Task: estimate the LAK ΔSCF on r²SCAN geometries result for an O atom (of a hydroxyl; neighbours Ga at 1.87 Å (which has 4 O), In at 2.24 Å (6 O), Zn at 2.49 Å (4 O); H at 0.973 Å; 0.97 Å from the defect) at interstitial H (charge +1; as a hydroxyl; nearest metals Ga at 2.3 Å, Ga at 2.6 Å, In at 2.7 Å, Zn at 3.0 Å and Ga at 3.2 Å) in amorphous In-Ga-Zn-O (In:Ga:Zn = 1:4:1) (remark: a learned potential made the glass; without the cell's charged background, about 0.2 eV higher per unit of positive charge).
Answer: O 1s chemical shift in binding energy, referenced to the average of all O sites in the defect-free film 2.28 eV

Task: estimate the r2SCAN meta-GGA result for an O atom (bonded to 2 In and 2 Zn at 1.96 to 2.26 Å) in amorphous In-Zn oxide (In:Zn = 1:3) (defect-free, quenched sample 5) (remark: such values missed their lab check; a learned potential made the glass; the sign means little, as η is near 1).
Answer: ¹⁷O NMR quadrupolar coupling parameter C_Q -2.71 MHz and η<sub>Q</sub> 0.98

Task: estimate the RPBE//rev-vdW-DF2 result for the reaction Ir(hfac)(CO)2(g) + chd(g) → Ir(s) + 7/6 C6H6(g) + 2 CF3CHO(g) + 2 CO(g) (chd: 1,3-cyclohexadiene, hfac: hexafluoroacetylacetonate) (remark: this method missed its lab check, putting depositions too far uphill).
Answer: electronic energy change of the reaction, ΔE 1.40 eV, reaction free energy ΔG(T = 200 °C, p<sub>i</sub> = 1 bar for each gas) -1.33 eV, reaction free energy ΔG(T = 300 °C, p<sub>i</sub> = 1 bar for each gas) -1.84 eV and reaction free energy ΔG(T = 400 °C, p<sub>i</sub> = 1 bar for each gas) -2.35 eV

Task: estimate the RPBE result for diffusion of the pair of substitutional Mn and a vacancy on Si sites along the (114)[1-10] symmetric tilt grain boundary in C11b MoSi2 (remark: not checked against measurements).
Answer: activation energy for migration along [1-10] 1.92 eV

Task: estimate the harmonic transition-state theory on r²SCAN+rVV10//rev-vdW-DF2 result for the dissociation of Mo(acac)3* into Mo(acac)2* and acac* on Mo(110) with 9.1 preadsorbed H atoms per nm² (1.75 nm² cell, acac: acetylacetonate) (remark: the same calculation in rev-vdW-DF2 missed its lab check on clean surfaces' barriers; may be too fast, as any rise to the separated fragments isn't counted).
Answer: 200 °C forward rate constant, log10(k/s⁻¹) 8.0, 300 °C forward rate constant, log10(k/s⁻¹) 8.9, 400 °C forward rate constant, log10(k/s⁻¹) 9.5 and log₁₀ of the reaction probability per gas-surface collision at 300 °C, without blocking by the layer 0.0

Task: estimate the binary-encounter-Bethe (BEB) theory on G0W0 levels//ωB97X-D3(BJ) result for gaseous Mo(EtCp)(CO)2(NO) (name: dicarbonyl(ethylcyclopentadienyl)(nitrosyl)molybdenum) (remark: not checked against measurements).
Answer: maximum total electron-impact ionization cross section 32.5 Å² and incident electron energy at maximum ionization cross section 78 eV

Task: estimate the BEEF-vdW on rev-vdW-DF2 geometries result for an ordered monolayer of the aminosilane C10H16F9NSi (O-H* + R-SiMe2(NMe2) → O-SiMe2R* + HNMe2, R = 1H,1H,2H,2H-perfluorohexyl) on 4H-SiC(0001), with one OH on each top Si atom (3.05 molecules per nm², 1 per cell) (remark: this kind of calculation missed its lab check; on the hexagonally stacked one of this polytype's two terraces; such changes were mostly too negative; the uncoated slab has two close forms, which differ in work function).
Answer: ΔΦ (vacuum level shift, no band bending) 1.40 eV

Task: estimate the r²SCAN+rVV10 result for one triplet O2 molecule in glassy ZrO<sub>2</sub> (remark: not checked against measurements; a learned potential made the glass; the search can miss sites where the gas takes an electron or reacts; in some cells the gas is partly an ion, which semilocal DFT favours, or some of the gas's spin passes to the glass).
Answer: solution energy at the most stable site (relative to the free gas, negative if bound, median of 5 cells) 0.77 eV and incorporation energy with zero-point correction at the most stable site (from the free gas, negative if exothermic, median over 5 cells) 0.82 eV

Task: estimate the LC-ωPBE-D3(BJ)/SMD//B3LYP-D4 with no outer waters result for the aqueous conversion of [CrO2(C2O4)(H2O)] (distorted trigonal bipyramidal, singlet, ligand bound by 2 carboxyl O) to [CrO2(C2HO4)(OH)(H2O)] (octahedral, singlet, ligand bound by 2 carboxyl O, protonated at carboxyl O) (balanced by liquid water; ligand, in any protonation state: oxalate) (remark: not checked against measurements).
Answer: standard Gibbs energy difference (products − reactants) at 25 °C 24.3 kJ mol⁻¹

Task: estimate the r²SCAN on HSE06 geometries result for the lithium–titanium complex (Li<sub>i</sub>–Ti<sub>Hf</sub>) in monoclinic hafnium dioxide (charge 0, spin 1/2, about C1 symmetry, nucleus: O with 2 Hf at 2.04 to 2.12 Å, 1 Li at 2.10 Å and 1 Ti at 2.12 Å, 2.12 Å from the atom with the most spin).
Answer: electric quadrupole interaction constant eQV_zz/h of O-17 -1.28 MHz and Voronoi spin population of the atom 0.016 electrons

Task: estimate the r²SCAN+rVV10//rev-vdW-DF2 result for C<sub>2</sub>H<sub>4</sub> adsorbed on Al-terminated D023-ZrAl<sub>3</sub>(110) (remark: the same calculation in rev-vdW-DF2 missed its lab check).
Answer: adsorption energy E<sub>ads</sub> (negative = bound) -1.08 eV and energy of formation from CH<sub>4</sub>(g) and H<sub>2</sub>(g) 1.54 eV

Task: estimate the rev-vdW-DF2 result for AlI<sub>3</sub> on the CH<sub>3</sub>CH(CH<sub>3</sub>)O-modified Al<sub>3</sub>Ti(110) slab (aluminum termination, initial CH<sub>3</sub>CH(CH<sub>3</sub>)O surface density 3.6 per nm²) (simulation cell of 1.4 nm² in the surface plane) (remark: the layer rearranges into a higher form than its reference, and a lower one may exist; an adsorbed state may be short-lived; it may split as it lands).
Answer: shortest interfacial Al–Ti bond, adsorbate Al to surface Ti 2.65 Å, nearest-neighbour distance from adsorbate Al to surface Al 2.93 Å, shortest interfacial I–Al bond, adsorbate I to surface Al 2.89 Å and length of the longest Al-I bond within the adsorbed species 2.85 Å